{"compound": "non-crystalline In–Ga–Zn oxide with [In]:[Ga]:[Zn] = 4:1:1", "system": "Ga atom (bonded to 4 O at 1.82 to 1.85 Å), quenched sample no. 3, free of defects", "method": "LAK on r²SCAN geometries", "remark": "such values missed their lab check; a learned potential made the glass", "quadrupole coupling C_Q of ⁷¹Ga [MHz]": 18.7}
{"compound": "amorphous InGaZnO4", "system": "Ga atom (bonded to 4 O; 2.62 Å from the defect) at interstitial H (charge -1; as a hydroxyl; nearest metals Zn at 2.4 Å, Ga at 2.6 Å, In at 2.6 Å, In at 2.9 Å and Zn at 3.2 Å)", "method": "DFT-r2SCAN", "remark": "such values missed their lab check; a learned potential made the glass; it may ionize in a larger cell; metals trap two of the electrons, and in HSE06 such forms are almost never as stable as charge +1; includes a lasting rearrangement of the glass", "quadrupole coupling C_Q of ⁷¹Ga [MHz]": -16.0, "field-gradient asymmetry η": 0.41}
{"compound": "Ga₂O₃ in the amorphous state", "system": "Ga atom (bonded to 4 O; to 5 O without the defect; 3.02 Å from the defect) at an O vacancy holding one H (charge +1; as H on metal; the missing O was bonded to 3 Ga; nearest metals Ga at 1.7 Å, Ga at 1.8 Å, Ga at 2.4 Å, Ga at 3.0 Å and Ga at 3.1 Å)", "method": "DFT-r2SCAN", "remark": "such values missed their lab check; a learned potential made the glass; includes a lasting rearrangement of the glass", "quadrupole coupling C_Q of ⁷¹Ga [MHz]": 22.5, "field-gradient asymmetry η": 0.76}
{"compound": "non-crystalline In–Ga–Zn oxide with [In]:[Ga]:[Zn] = 1:1:2", "system": "Ga atom (bonded to 4 O; 2.80 Å from the defect) at interstitial H (charge -1; as a hydroxyl; nearest metals Zn at 2.3 Å, Zn at 2.3 Å, Ga at 2.5 Å, Ga at 2.8 Å and In at 3.0 Å)", "method": "HSE06 on r²SCAN geometries", "remark": "such values missed their lab check; a learned potential made the glass; metals trap two of the electrons, and in HSE06 such forms are almost never as stable as charge +1", "quadrupole coupling C_Q of ⁷¹Ga [MHz]": 14.7}
{"compound": "amorphous In-Ga-O with In:Ga = 1:1", "system": "Ga atom (bonded to 5 O at 1.86 to 2.22 Å), quenched sample no. 4, free of defects", "method": "LAK on r²SCAN geometries", "remark": "such values missed their lab check; a learned potential made the glass", "quadrupole coupling C_Q of ⁷¹Ga [MHz]": -19.3}
{"compound": "non-crystalline In–Ga–Zn oxide with [In]:[Ga]:[Zn] = 3:2:1", "system": "Ga atom (bonded to 4 O; 3.81 Å from the defect) at an O vacancy holding one H (charge +1; as H on metal; the missing O was bonded to 3 In and 1 Ga; nearest metals In at 1.9 Å, In at 2.2 Å, In at 2.6 Å, Ga at 2.7 Å and In at 3.8 Å)", "method": "HSE06 on r²SCAN geometries", "remark": "such values missed their lab check; a learned potential made the glass", "quadrupole coupling C_Q of ⁷¹Ga [MHz]": -24.7}
{"compound": "amorphous In-Ga-Zn oxide (In:Ga:Zn = 2:2:1)", "system": "Ga atom (bonded to 4 O; 2.97 Å from the defect) at interstitial H (charge +1; as a hydroxyl; nearest metals Zn at 2.4 Å, Zn at 2.6 Å, In at 2.7 Å, In at 2.7 Å and In at 2.8 Å)", "method": "HSE06 on r²SCAN geometries", "remark": "such values missed their lab check; a learned potential made the glass", "quadrupole coupling C_Q of ⁷¹Ga [MHz]": 14.2}
{"compound": "amorphous In-Ga oxide (In:Ga = 1:5)", "system": "Ga atom (bonded to 5 O; 3.49 Å from the defect) at interstitial H (charge +1; as a hydroxyl; nearest metals Ga at 2.3 Å, Ga at 2.6 Å, Ga at 2.6 Å, Ga at 2.7 Å and Ga at 2.9 Å)", "method": "LAK on r²SCAN geometries", "remark": "such values missed their lab check; a learned potential made the glass", "quadrupole coupling C_Q of ⁷¹Ga [MHz]": 9.6}